{"compound": "Re2MoTa(331) slab", "space_group": "Fm-3m, cubic", "method": "r2SCAN", "surface energy per unit area [J/m²]": 3.28}
{"compound": "AlBN2(103) slab", "space_group": "I-42d, tetragonal", "method": "r2SCAN", "surface energy per unit area [J/m²]": 2.42}
{"compound": "BaSrGaNbO6", "space_group": "F-43m", "system": "(100) surface", "method": "r2SCAN", "surface energy per unit area [J/m²]": 1.22}
{"compound": "Li4Ag2Te3", "space_group": "P-3m1", "system": "(01-13) surface", "method": "r2SCAN+D4", "surface energy per unit area [J/m²]": 0.39}
{"compound": "perovskite VMnO3(140) slab", "method": "r2SCAN", "surface energy per unit area [J/m²]": 0.95}
{"compound": "Ta6O(130) slab", "space_group": "Fddd, orthorhombic", "method": "r2SCAN", "surface energy per unit area [J/m²]": 2.55}
{"compound": "BiIrSe", "space_group": "P213", "system": "(110) surface", "method": "r2SCAN", "surface energy per unit area [J/m²]": 1.16}
{"compound": "Rh2Mo5Ti3(110) slab", "space_group": "P4/mmm, tetragonal", "method": "r2SCAN", "surface energy per unit area [J/m²]": 2.51}
{"compound": "GaInPtCa2As3(11-20) slab", "space_group": "P-6m2, hexagonal", "method": "r2SCAN+rVV10", "surface energy per unit area [J/m²]": 1.02}
{"compound": "L12 AlCu3(111) slab", "space_group": "Pm-3m, cubic", "method": "r2SCAN", "surface energy per unit area [J/m²]": 1.47}
{"compound": "SnSr2(102) slab", "space_group": "Pnma, orthorhombic", "method": "r2SCAN+rVV10", "surface energy per unit area [J/m²]": 0.74}
{"compound": "BeCdZn2P4", "space_group": "Pc", "system": "(10-1) surface", "method": "r2SCAN", "surface energy per unit area [J/m²]": 0.56}